{"compound": "hexagonal CeInNi", "space_group": "P-62m", "method": "r2SCAN", "DOS at EF [per eV per atom]": 1.41}
{"compound": "Hg3USe2F6", "space_group": "C2/m", "method": "r2SCAN+rVV10", "largest spin magnetic moment in an atom-centered sphere [Bohr magnetons]": 0.87}
{"compound": "KTl2In3Br6", "space_group": "C2/m", "method": "r2SCAN+rVV10 shifted to the HSE06 gap", "refractive index at 589 nm for light polarized nearly perpendicular to the ab plane": 2.44, "refractive index at 589 nm in a direction 4° from the a axis": 2.52, "index of refraction along b at a wavelength of 589 nm": 2.63}
{"compound": "Rh5Ga2Ge", "space_group": "Pbam", "method": "r2SCAN", "formation energy from the elements [eV/atom]": -0.57}
{"compound": "CaV2(HPO4)(PO4)2", "space_group": "P21/c", "method": "r2SCAN+U", "a-axis electron effective mass [m_e]": 3.1}
{"compound": "orthorhombic Ga3Pt5Sr", "space_group": "Cmcm", "method": "r2SCAN", "unscreened intraband plasma energy [eV]": 3.51, "minimum principal-axis bare plasma energy ħω_p,min [eV]": 2.97, "lowest plasmon energy [eV]": 13.45, "plasmonic figure of merit −ε′/ε″ at 633 nm": 0.21, "percentage of solar radiation absorbed by an opaque slab [%]": 39, "light transmittance τv of a 10 nm layer [%]": 27}
{"compound": "hexagonal PSn3Y5", "space_group": "P6_3/mcm", "method": "r2SCAN", "phosphorus 3p occupation number per atom": 3.8, "phosphorus 3p band centre (filled states only, Fermi level at zero) [eV]": -2.84}
{"compound": "orthorhombic BaHo2NiO5", "space_group": "Immm", "method": "HSE06", "remark": "4f moments left out", "highest Ni on-site moment magnitude within atom-centered spheres [Bohr magnetons]": 1.62}
{"compound": "monoclinic ordered ScSb0.5As0.25P0.25", "space_group": "P2/m", "method": "r2SCAN", "elastic modulus c44 [GPa]": 65.1, "elastic modulus c55 [GPa]": 64.5, "elastic modulus c66 [GPa]": 48.0, "elastic modulus c15 [GPa]": -16.5, "elastic modulus c25 [GPa]": 16.6, "elastic modulus c35 [GPa]": 0.2}
{"compound": "cubic MnO6Sr2Ti", "space_group": "Pm-3m", "method": "r2SCAN+U", "E_hull [meV atom⁻¹]": 16, "calculated density [g/cm3]": 5.42}
{"compound": "monoclinic Cl6CoRbRh", "space_group": "C2", "method": "r2SCAN+U+rVV10", "electron effective mass m* [m_e]": 9.80}
{"compound": "triclinic F6MnMo", "space_group": "P-1", "method": "r2SCAN+U", "electron effective mass m* [m_e]": 24.00}